Computed values

1. tungsten silicide [C2/m], (11-2) facet: DFT-PBEsol surface energy γ 2.34 J m-2
2. Ti4Cd3ZnB7 (titanium cadmium zinc boride) [P-3m1]: DFT-r2SCAN theoretical density 6.23 g cm⁻³, energy relative to competing phases 30 meV per atom, E_coh 5.23 eV per atom, density of states at the Fermi level 0.22 per eV per atom
3. arsenopyrite-type rhodium diantimonide, (010) facet: r²SCAN+rVV10 WF 4.74 eV
4. Hf8Cu5Pb2 [I4/mmm], (001) surface: DFT-r2SCAN (remark: on the Hf side of (001), next to Hf) r2SCAN dissociative adsorption energy of H2 (adjacent fragments) -1.54 eV
5. HgBe4Te5 (mercury beryllium telluride) [I-4m2], point defect H_{i}: the study of a defect (r²SCAN+rVV10, against HSE06's band edges) defect formation enthalpy at mid-gap EF under the growth conditions most favourable to the defect 1.71 eV
6. Cu2W4O13 (copper tungsten oxide) [P-1]: DFT-r2SCAN shear modulus 23 GPa, E 59 GPa
7. Mg-Cr-Pd-Pt compound MgCr4Pd5Pt2 [P4/mmm]: DFT-r2SCAN mean atomic volume 14.7 Å³/atom
8. cobalt monotelluride [R3m]: DFT-r2SCAN (remark: the magnetic order is undecided) max. atomic moment 1.10 μB, volume magnetization μ0M 0.00 T, magnitude of the spin polarisation of the Fermi-level density of states 0.00 %, magnetic energy difference ΔE = E_other − EFM (lowest-energy other order) -1 meV per magnetic atom